Calculated properties

[r2SCAN+rVV10] monoclinic HfO2(001) ALD starting surface with 7.6 bridging hydroxyls (OH) per nm², reaction O-H* + Ti(OiPr)4 → O-Ti(OiPr)3* + iPrOH (first ligand exchange), slab model with a 1.06 nm² lateral cell (remark: crowded by its periodic images): d(H–O) at the TS (bond formed) = 1.21 angstrom, d(Ti–O) at the TS (bond formed) = 2.26 angstrom, transition-state interatomic distance of the O–H bond broken in the reaction = 1.20 angstrom, transition-state interatomic distance of the Ti–O bond broken in the reaction = 2.06 angstrom, lower bound on ν_imag at the transition state = 883 cm⁻¹
[r2SCAN+rVV10] methylated amorphous SiO2 (a model of SiOCH), with 2.8 Si-CH3 and 1.4 OH per nm², reaction BuNH2 → C4H10N* + H* (by N-H scission, opening one of the surface's Si-O bonds; BuNH2 = butylamine), 1.45 nm² cell (remark: one patch of a glass that a learned potential made; the slab may have a lower form): dTS(H–O) of the bond formed in the reaction = 1.70 angstrom, dTS(N–Si) of the bond formed in the reaction = 1.90 angstrom, N–H separation at the saddle point for the bond that breaks = 1.04 angstrom, O–Si separation at the saddle point for the bond that breaks = 2.45 angstrom, lower bound on ν_imag of the transition state = 152 cm⁻¹